We ran r2SCAN+rVV10 on the reaction O-Zr(NMe2)3* + H2S → O-Zr(NMe2)2(SH)* + HNMe2 (co-reactant's ligand exchange; following O-H* + Zr(NMe2)4 → O-Zr(NMe2)3* + HNMe2; the grafted Zr is bonded to one O and one OH of the surface) on α-cristobalite SiO₂(101) slab with 4.9 single Si–OH groups per square nanometer of surface (1.63 nm² cell) (remark: the starting surface has a lower form) and found that its Zr–S interatomic distance for the new bond in the product structure is 2.52 Å.